Calculated properties

crystal & space group & case & functional & remark & result & observed \\
\hline
SnSi2 & I-4m2, No. 119 & (110) in-plane biaxial strain of -0.8% & r²SCAN & - & calculated band gap 0.34 eV & - \\
Cu2AuI3 & P3m1, No. 156 & - & GGA-PBEsol & - & electron effective mass 0.10 electron masses & - \\
AlSc3O6 & Cm & - & DFT-LDA & doubtful: it includes the strain energy of another functional's geometry & formation energy -3.66 eV per atom & - \\
ordered Hf0.75Ti0.25Te2 & P2/m, No. 10 & (001) in-plane biaxial strain of +0.75% & PBE+D3(BJ) & - & lattice constant a 6.710 Å; lattice constant b 3.864 Å; lattice constant c 12.91 Å; density 7.957 g/cm³; mean distance to the nearest neighbour 2.833 Å; shortest distance from Ti to its first shell of neighbours 2.787 Å & - \\
δ-WN & P-6m2 & - & GGA-PBE & - & lattice constant a 2.867 Å; lattice constant c 2.914 Å; density 15.83 g/cm³; mean distance to the nearest neighbour 2.205 Å & a = 2.893, c = 2.826 Å (simple hexagonal, 298 K), density 15940 kg/m³ (hexagonal) \\
ScInO3 & R-3 & -1% biaxial strain in the (0001) plane & GGA-PBEsol & - & strain normal to the (0001) plane 0.823 % & - \\
ScGa3O6 & R3, No. 146 & fixed Ga3AlO6 cell & PBE0 & - & calculated smallest direct gap 6.502 eV & - \\
ordered Hf0.5Zr0.5N & P4/mmm, No. 123 & - & GGA-PBE & - & density of states within about 0.2 eV of the Fermi level 0.311 states/eV per atom; mean Fermi velocity 10.13 10⁵ m/s; shear modulus (Hill average) 157.0 GPa; Young's modulus (Hill average) 392.3 GPa; elastic constant C11 467.5 GPa; elastic constant C12 215.0 GPa & - \\